Calculated properties

Crystal  Space group  System  Theory  Remark  Energy of substitution [eV]
2H-SnS2  P-3m1  I substituting for S, under +1.6% of biaxial strain in the (0001) plane, 1 in 18  SevenNet-l3i5 (machine-learned potential)  doubtful: it includes the strain energy of another functional's geometry  -0.14
Zn2SnSiO6  P21/c  Ge substituting for Si, 1 in 4  MACE-MPA-0 (machine-learned potential)  -  2.76
w-BN  P63mc  Si substituting for N, 1 in 18  vdW-DF-cx  doubtful: it includes the strain energy of another functional's geometry  11.48
Sn₂Si₃Ge₅  Cm  P_{Ge} (site 2 of 5), site fraction 1/15  PET-OMAD-S (machine-learned potential)  -  0.43